First-principles data

the gas-phase dissociative ionization e⁻ + Si(NMe2)(OMe) → Si(OMe) + NMe2⁺ (rearranged) + 2 e⁻ was studied in CCSD(T)//ωB97X-D3(BJ) (remark: not checked against measurements), where its 0 K thermochemical threshold energy equals 9.75 eV.

Within DD-RSH-CAM, the tantalum interstitial (Ta_{i}) in cubic lanthanum oxide (remark: a lower state may be missing; spin-orbit coupling matters here, and is left out; less sure for a partly filled d or f shell; r2SCAN misplaces the host's 4f levels; a charge may not be stable; the host's gap may be too wide; this method missed its lab check) is found to have a (3+/4+) level relative to the valence band maximum of 4.41 eV, a (3+/4+) level's depth below the conduction band minimum of 1.81 eV, a (2+/3+) level relative to the valence band maximum of 4.45 eV, a (2+/3+) level's depth below the conduction band minimum of 1.77 eV, a (+/2+) level relative to the valence band maximum of 5.27 eV and a (+/2+) level's depth below the conduction band minimum of 0.95 eV.

Mg on Si's site next to interstitial C in 4H-SiC [P63mc] (on the quasi-cubic site of Si, net spin 1 μB at charge +1 and 0 μB at charge 0, in a metastable form at charge 0) was studied in r2SCAN (remark: it has rearranged away from the named sites; such values missed their lab check), where its relaxation energy in charge state +1, from the equilibrium geometry of charge state 0 equals 0.74 eV, its S (q = +1, from the q = 0 geometry) equals 14, its ħΩ (charge +1, +1/0 configuration coordinate) equals 48 meV, its relaxation energy in charge state 0, from the equilibrium geometry of charge state +1 equals 0.67 eV, its S (q = 0, from the q = +1 geometry) equals 12 and its ħΩ (charge 0, +1/0 configuration coordinate) equals 50 meV.

Within r2SCAN, an O atom (bonded to 2 Ga and 1 Zn; 3.18 Å from the defect) at an O vacancy (charge +2; the missing O was bonded to 2 Ga and 1 Zn; nearest metals Ga at 2.0 Å, Ga at 2.3 Å, Ga at 2.6 Å, Zn at 2.7 Å and In at 3.4 Å) in amorphous oxide with a metal composition of In:Ga:Zn = 1:4:1 (remark: not checked against measurements; a learned potential made the glass; includes a lasting rearrangement of the glass; without the cell's charged background, about 0.2 eV higher per unit of positive charge; with the core hole its sign may differ) is found to have an initial-state contribution to the O 1s binding energy shift from the average over O atoms in the defect-free film of 0.13 eV and an initial-state contribution to the O 1s binding energy shift, referenced to the same atom with no defect present of 0.20 eV.

wurtzite GaN with Fe on 4.17% of the cation sites (stress-free, one quasi-random Ga46Fe2N48 cell, uniform polarization reversal through the layered hexagonal structure) was studied in r2SCAN (remark: not checked against measurements), where its ferroelectric switching barrier equals 476.1 meV per formula unit and its ΔE(reversed − initial), same dopant site occupancy equals 0.0 meV per formula unit.

the gas-phase reaction GeCl2(OH)2 + H2O → GeCl(OH)3 + HCl was studied in PBE0-D3(BJ)//ωB97X-D3(BJ) (remark: the same calculation in ωB97M-V missed its lab check on activation energies; part of the path wasn't followed, so the barrier may be higher), where its ΔH‡(298 K) relative to separated reactants on the singlet surface equals 43.3 kJ/mol.

One impact of a neutral 25 eV C atom on clean (-111) surface of monoclinic HfO2 (normal incidence, impact line 0.80 Å from an O atom 1.2 Å below the top and 1.59 Å from a Hf atom 1.2 Å below the top, slab at 0 K) was studied in r2SCAN molecular dynamics (remark: the total energy wasn't well conserved; one trajectory, not a mean), where its highest recoil energy among the slab's oxygen atoms equals 7.51 eV and its highest recoil energy among the slab's hafnium atoms equals 1.03 eV.

Zn(C2H5)2 on the (0001) surface of ruthenium precovered with 4.9 C2H5 species per nm² (surface cell area 1.02 nm²) was studied in rev-vdW-DF2 (remark: this method missed its lab check on clean surfaces; an adsorbed state may be short-lived; the layer has a lower arrangement that the search missed; the search may have missed a lower arrangement of the layer), where its adsorption energy E_ads (negative = bound) equals -1.00 eV.

Within r2SCAN, the recoil ejection of F from the surface of fluorine-modified germanium (100) (starting surface: clean, p(2×2) asymmetric dimers, amount added: 3.1 atoms/nm²) (F recoil perpendicular to and away from the surface, outermost site, 1 F–Ge surface bond, cell area 1.28 nm², 0 K) (remark: this method missed its lab check on differences between elements' cohesive energies) is found to have a ΔE for removal of neutral F to infinity (all atoms frozen) of 4.74 eV.

the reaction AlH3(N(CH3)3)* → AlH2(N(CH3)3)* + H* on Al/Sc-terminated Al3Sc(111) precovered with 5.2 I per nm² (surface cell area 1.16 nm²) was studied in r2SCAN+rVV10//rev-vdW-DF2 (remark: the same calculation in rev-vdW-DF2 missed its lab check on clean surfaces' barriers; the layer rearranges into a higher form than its reference, and a lower one may exist), where its activation barrier relative to the adsorbed reactant equals 0.15 eV.

a missing nitrogen atom with 2 added hydrogen atoms near the Al0.25Ga0.75N(0001)/Al2O3 interface (depth 1.5 Å in the Al0.25Ga0.75N, Ga-polar (0001) face against Al2O3, interface 1) was studied in HISS (remark: one site in one model; the passivant doesn't stay bonded at the defect; the defect moves or rebonds away from this site; an unsure charge correction; its depth differs with its charge; the same calculation in HSE06 missed its lab check), where its Et − Ev (+5/+3), Al0.25Ga0.75N equals 2.14 eV.

Within r2SCAN on HSE06 geometries, the vacancy-scandium pair (V_{Ga}–Sc_{Ga}) in gallium nitride (charge -1, spin 1, about Cs symmetry, nucleus: Sc with 4 N at 1.97 to 2.16 Å, part of the defect, 4.56 Å from the atom with the most spin) (remark: not checked against measurements; the sign means little, as η is near 1) is found to have a scandium-45 quadrupole coupling constant (QCC) of 23.1 MHz.